Crystal  Symmetry  Theory  Result
Co₅PdPt₂  I4/mmm  DFT (r2SCAN)  ρλ along the worst axis 8.02 ×10⁻¹⁶ Ω m²; spin polarization of the current 49 %
Cu₂C₃N₃H₃I₂  Cmc2₁  r²SCAN shifted to the HSE06 gap  index of refraction along a at a wavelength of 589 nm 2.31; n (E ∥ b, λ = 589 nm) 2.27; nc(589 nm) 2.24
BiInPd₂Ti₂  I4̄2d  DFT (r2SCAN)  nearest-neighbour bond length d(Ti–Pd) 2.64 Å; nearest-neighbour bond length d(Pd–In) 2.69 Å; nearest-neighbour bond length d(Pd–Bi) 2.72 Å
C₃₀H₁₆Cl₂CuN₄O₄  P1̄  hybrid DFT (HSE06)  computed direct band gap 2.38 eV
CuGaPt₂Sr  I4̄m2  DFT (r2SCAN)  average Bader volume of Sr 17.6 Å^3; average Bader volume of Pt 25.3 Å^3; average Bader volume of Cu 13.9 Å^3; average Bader volume of Ga 14.7 Å^3
Al₂CoSe₄  R3̄m  r²SCAN+rVV10  nearest-neighbour bond length d(Al–Se) 2.31 Å; nearest-neighbour bond length d(Co–Se) 2.56 Å
Ni₃Rh₂Se₈  C2/m  hybrid DFT (HSE06)  magnitude of the largest Ni magnetic moment within atomic spheres 1.19 μ_B
Au5GeBi2  Cm  DFT (r2SCAN)  orbital-resolved DOS at EF for Au 5d (eV⁻¹ per Au atom) 0.084; orbital-resolved DOS at EF for Ge 4s (eV⁻¹ per Ge atom) 0.067; orbital-resolved DOS at EF for Ge 4p (eV⁻¹ per Ge atom) 0.43; orbital-resolved DOS at EF for Bi 6s (eV⁻¹ per Bi atom) 0.029; orbital-resolved DOS at EF for Bi 6p (eV⁻¹ per Bi atom) 0.46
CsV(SO4)2  P-3  r²SCAN+U  mh (∥ ab) 3.8 m_0
LaIr2SnSb  P4/nmm  DFT (r2SCAN)  atomic volume 22.0 Å3/atom
SrPd2SbAs  P4/nmm  hybrid DFT (HSE06)  bandgap calculated with spin–orbit coupling (SOC) 0.00 eV
Cs2CaH4  I4/mmm  DFT (r2SCAN)  mh (∥ ab) 0.99 m_0; c-axis hole effective mass 8.9 m_0
Al₂HfPd₉  P4/mmm  DFT (r2SCAN)  optical dielectric constant (real part, 633 nm) 7.1; ε2 at 633 nm 30
Sc₂Sn₃Zn₆  P6̄2m  DFT (r2SCAN)  imaginary part of the dielectric constant due to interband transitions at 3 eV 20; imaginary part of the dielectric constant due to interband transitions at 5 eV 6.6
AcNaS₄Sr₂  P2/m  r²SCAN+rVV10  effective mass of electrons in the [101] direction 0.35 m_0; electron effective mass along the b axis 0.35 m_0; effective mass of electrons in the [101̄] direction 2.9 m_0
CrO₁₂P₃SnSr  R3̄  r²SCAN+U  occupation n_3p per P atom 1.0; DOS-weighted average of E − E_VBM over occupied P 3p states -5.57 eV; occupation n_2p per O atom 5.1; DOS-weighted average of E − E_VBM over occupied O 2p states -3.34 eV
CaIn₅Pt  P4/mmm  DFT (r2SCAN)  nearest-neighbour bond length d(Pt–In) 2.80 Å; shortest In–In distance 3.03 Å; nearest-neighbour bond length d(Ca–In) 3.25 Å
Ba₄I₂NP  P2/m  r²SCAN+rVV10  nearest-neighbour bond length d(Ba–N) 2.80 Å; nearest-neighbour bond length d(Ba–P) 3.11 Å; nearest-neighbour bond length d(Ba–I) 3.57 Å
As₂LiPu  Pm  DFT (r2SCAN)  magnetisation μ0M 0.001 T; spin polarization at EF 0.0 %
Rh₆Sn₆Sr  Immm  DFT (r2SCAN)  imaginary part of the dielectric constant due to interband transitions at 0.5 eV 35; imaginary part of the dielectric constant due to interband transitions at 0.75 eV 20; imaginary part of the dielectric constant due to interband transitions at 1 eV 17; imaginary part of the dielectric constant due to interband transitions at 1.25 eV 20; imaginary part of the dielectric constant due to interband transitions at 1.5 eV 23; imaginary part of the dielectric constant due to interband transitions at 2 eV 16
SnGeO4  I41md  DFT (r2SCAN)  dE_g/dP 47.5 meV/GPa; computed hydrostatic deformation potential of the gap (dE_g/dlnV) -10.0 eV; computed logarithmic volume derivative of the minimum direct bandgap -10.0 eV; bulk modulus 211 GPa
AlLa₃Mg  Cmcm  DFT (r2SCAN)  ρλ along the worst axis 81.1 ×10⁻¹⁶ Ω m²
Th2S5  Pbcn  DFT (r2SCAN)  Pugh ratio (K/G) 2.08; longitudinal speed of sound 4.91 km/s; shear wave velocity 2.66 km/s; vm 2.96 km/s; Debye temp. 318 K; minimum lattice thermal conductivity 0.74 W/(m K)
As₂NiTm₂  P6₃/mmc  DFT (r2SCAN)  average Bader volume of Tm 15.2 Å^3; average Bader volume of Ni 14.8 Å^3; average Bader volume of As 26.7 Å^3